Computed values

In2PbGeI4Br2 (Cm) was studied in optB88-vdW (remark: doubtful: it includes the strain energy of another functional's geometry), where its ΔH_mix relative to InGeI₂Br (Cm) and InPbI₂Br (Cm) equals 5.949 meV/atom.